rutile vanadium dioxide, (100) facet, 6.9 Å thin film by PET-OMat-S (machine-learned potential) => E_surf 1.04 J m-2
fluorite-type CoSi2 [Fm-3m], (111) surface, 15.5 Å film by DFT (PBE) => E_surf 1.47 J m-2
W2Mo [P-3m1], (10-10) surface, 11.6 Å film by DFT-LDA (remark: doubtful: it includes the strain energy of another functional's geometry) => E_surf 4.00 J m-2
α′-Ag3In [Pm-3m], (111) facet, 7.2 Å thin film by DFT (PBEsol) => E_surf 0.85 J m-2